Computed values

Task: estimate the DFT-PBEsol result for TaWHf₂C₄ (space group C2/m).
Answer: E_form -0.70 eV atom⁻¹

Task: estimate the DFT-PBEsol result for NbW₄PtAl₂ (space group Pm).
Answer: E_form -0.08 eV atom⁻¹

Q: What does MACE-MPA-0 (machine-learned potential) give for BeMgO₂ (space group I4̄2d)?
A: The elastic stiffness coefficient c44 is 124.8 GPa, the VRH Poisson's ratio is 0.283, the longitudinal wave velocity of the polycrystalline aggregate is 9.242 km s⁻¹, the vt (polycrystal) is 5.081 km s⁻¹ and the Debye temperature derived from elastic moduli is 800.6 K.

Q: What does DFT-PBEsol give for α-WB (space group I4₁/amd) (+0.5% isotropic strain within the (110) plane)?
A: The mean density of states in a window of roughly ±0.2 eV centred on EF is 0.301 states/eV per atom, the E(ε) − E(0) is 1.167 meV per atom and the direction-averaged in-plane stress σip (positive for tension) is 3.745 GPa.

Task: estimate the rev-vdW-DF2 result for CuCdGe₂As₄ (space group I4̄).
Answer: calculated band gap 0.00 eV

Task: estimate the LAK result for K4Au2PBi (space group Amm2) (remark: doubtful).
Answer: harmonic mean of the directional hole effective masses 1.289 m₀

Task: estimate the HSE12s result for Mg₃HgS₃Se (space group Amm2) (keeping the Cd₃HgS₃Se lattice).
Answer: effective mass of electrons 0.21 m₀

Measurements on unstrained MgCu2SiS4 (orthorhombic, Pmn21) find a band gap of 3.2 eV.
Q: What does GLLB-SC give for MgCu₂SiS₄ (space group Pmn2₁) (+1.5% isotropic strain within the (100) plane)?
A: The calculated band gap is 3.65 eV.

Q: What does r2SCAN+D3(BJ) give for ordered WSe₁.₂₅S₀.₇₅ (space group Cm) (uniaxial strain ∥ [010]: +1.5%)?
A: The a is 26.25 Å, the b-axis lattice constant is 3.298 Å, the lattice parameter c is 5.601 Å, the ρ is 8.576 g/cc, the mean nearest-neighbor separation is 2.453 Å and the smallest first-neighbour distance of sulfur is 2.394 Å.

Q: What does hybrid DFT (HSE06) give for Cs₂RbKCd₄P₄ (space group C2/m) (under biaxial strain of +2% in the (010) plane, other dimensions fixed)?
A: The calculated band gap is 0.84 eV.

Q: What does DFT (r2SCAN) give for Pb₃CaO₄ (space group Cmmm)?
A: The ρ is 8.956 g/cc, the mean nearest-neighbor separation is 2.507 Å, the a is 7.279 Å, the b-axis lattice constant is 10.25 Å, the lattice parameter c is 3.608 Å and the mean bond length between the Pb site and its 6 nearest neighbours is 2.600 Å.

Q: What does DFT (r2SCAN) give for CsHBr₂ (space group I4/mcm) (+1.5% [110]/[001] shear strain) (remark: doubtful)?
A: The harmonic mean of the directional hole effective masses is 1.298 m₀.

Task: estimate the hybrid DFT (HSE06) result for Pb3SeTe2 (space group Cmmm) (at 6 GPa).
Answer: mean density of states in a window of roughly ±0.2 eV centred on EF 0.322 states/eV per atom

Task: estimate the DFT (r2SCAN) result for TlAgMnSnBr₆ (space group R3).
Answer: magnetic moment per atom 0.50 μB/atom

Task: estimate the PET-OMat-S (machine-learned potential) result for Co2ZrSi2 (space group I4/mmm) (-2% uniaxial strain along [100]).
Answer: E(ε) − E(0) 3.680 meV per atom and longitudinal stress in uniaxial tension (+) or compression (−) -4.257 GPa

Task: estimate the LAK result for Ti₂MoCu (space group Fm3̄m).
Answer: mean density of states in a window of roughly ±0.2 eV centred on EF 0.770 states/eV per atom and Fermi-surface average of vF 3.602 10⁵ m/s

Q: What does SevenNet-l3i5 (machine-learned potential) give for Mn₂Pt₅Co (space group P3m1)?
A: The lowest ω_opt(Γ) (< 0 if imaginary) is 23.86 cm⁻¹.

Task: estimate the DFT-PBEsol result for In3NbO7 (space group C2221).
Answer: effective mass of electrons 0.25 m₀

Task: estimate the N12-SX result for C₁₂H₁₂Br₂Cl₂CuN₂ (space group P1̄).
Answer: calculated band gap 2.97 eV

Q: What does r2SCAN+D3(BJ) give for Sb₂STe₂ (space group Cm)?
A: The a is 15.04 Å, the b-axis lattice constant is 4.097 Å, the lattice parameter c is 9.836 Å, the ρ is 5.842 g/cc, the mean nearest-neighbor separation is 2.710 Å and the cell angle beta (conventional cell) is 95.39 °.

Task: estimate the DFT (r2SCAN) result for Zr3In2Ga (space group P4/mmm) (-1.5% uniaxial strain along [100]).
Answer: cell volume per atom 20.7 Å^3/atom

Q: What does SevenNet-l3i5 (machine-learned potential) give for Ca₂MgRhO₆ (space group R3̄)?
A: The lowest ω_opt(Γ) (< 0 if imaginary) is -57.35 cm⁻¹.

Q: What does DFT-PBEsol give for InF₃ (space group R3̄c) (+1.5% isotropic strain within the (0001) plane)?
A: The E(ε) − E(0) is -0.372 meV per atom and the direction-averaged in-plane stress σip (positive for tension) is 0.239 GPa.

Q: What does PET-OMat-S (machine-learned potential) give for Ta₃WS₆ (space group R3)?
A: The E_form is -0.76 eV atom⁻¹.